triclinic CdGeIn10Se6Te12 in P1
functional: r2SCAN+rVV10
density: 5.52 g/cm³
energy above competing phases: 44 meV/atom
cohesive energy: 3.04 eV/atom

cubic Li2PdZn in F-43m
functional: r²SCAN
density: 5.58 g/cm³
energy above competing phases: -34 meV/atom
cohesive energy: 2.60 eV/atom
states at Fermi level: 0.30 per eV per atom

monoclinic Cu2Nb2O2Rb3Te6Tl in P21
functional: r²SCAN
density: 4.85 g/cm³
energy above competing phases: 45 meV/atom
cohesive energy: 3.83 eV/atom

monoclinic AsGaO4 in P21/c, no spin
functional: r2SCAN+rVV10
density: 4.90 g/cm³
cohesive energy: 4.59 eV/atom
lab value: AsGaO4 (hexagonal, P3121): density = 4.2 g/cm³

Os3Ga2Ge3 in P-4n2
functional: r²SCAN
density: 12.82 g/cm³
energy above competing phases: 38 meV/atom
cohesive energy: 5.30 eV/atom

TaZn2Al in P4/mmm
functional: r²SCAN
density: 9.44 g/cm³
energy above competing phases: 43 meV/atom
cohesive energy: 3.82 eV/atom
states at Fermi level: 0.20 per eV per atom

Lu7Pt16Cu7BeAl in Imm2
functional: r²SCAN
density: 15.91 g/cm³
cohesive energy: 5.76 eV/atom
states at Fermi level: 0.187 per eV per atom

Ni7O8 in Fm-3m
functional: r2SCAN+U
density: 6.27 g/cm³
energy above competing phases: -15 meV/atom